First-principles data

crystal  space group  case  method  remark  change in unrelaxed cleavage energy per Bi atom with respect to the pristine crystal [eV]  maximum traction under rigid separation [GPa]  change in peak cohesive stress (σ_max − σ_max,pure)/σ_max,pure [%]
Si (elemental silicon)  Fd-3m, cubic  decohesion at a (111) layer of bismuth atoms substituting for silicon, Γ_Bi = 1.95 nm⁻² (1 per 4 primitive 2D cells), cell charge q = 0, cleaved between atomic planes spaced by 2.36 Å  r2SCAN meta-GGA  not checked against measurements  -1.77  18.6  -16.3